Within r²SCAN+rVV10, a surface Al atom (bonded to 3 O, and to N of the adsorbate; 0.3 Å above the adsorbate-free surface's top heavy atom; one of 2 alike) beside reacted ZrCp(NMe2)3 (split into C6H18N3Zr (on Al and O) and C5H5 (on Al)) on bare, unpassivated (0001) surface of the α polymorph of Al₂O₃ (θ = 0.73 nm⁻²) (remark: other products may be lower) is found to have a shortest bond length Al-O of 1.70 Å, a longest bond length Al-O of 1.80 Å and a bond length Al-N (to the adsorbate) of 1.91 Å.